{"compound": "Cs2K2CdP2", "space_group": "R-3m", "system": "element: K", "method": "r2SCAN+rVV10", "minimum phonon wavenumber over q = 0 optical modes and cell-doubling modes (r²SCAN with a dispersion correction) [1/cm]": 13}
{"compound": "K2Na2BaSb2", "space_group": "R-3m", "system": "element: Ba", "method": "r2SCAN+rVV10", "minimum phonon wavenumber over q = 0 optical modes and cell-doubling modes (r²SCAN with a dispersion correction) [1/cm]": 16}
{"compound": "NaInTe", "space_group": "Cmcm", "method": "r2SCAN+rVV10", "minimum phonon wavenumber over q = 0 optical modes and cell-doubling modes (r²SCAN with a dispersion correction) [1/cm]": 18}
{"compound": "Cs2Rb3AgSb2", "space_group": "R-3m", "system": "element: Rb", "method": "r2SCAN+rVV10", "minimum phonon wavenumber over q = 0 optical modes and cell-doubling modes (r²SCAN with a dispersion correction) [1/cm]": 15}
{"compound": "Rb2K2CdP2", "space_group": "R-3m", "system": "element: K", "method": "r2SCAN+rVV10", "minimum phonon wavenumber over q = 0 optical modes and cell-doubling modes (r²SCAN with a dispersion correction) [1/cm]": 22}
{"compound": "Cs3BaSbTe", "space_group": "P-6m2", "system": "element: Ba", "method": "r2SCAN+rVV10", "minimum phonon wavenumber over q = 0 optical modes and cell-doubling modes (r²SCAN with a dispersion correction) [1/cm]": -26}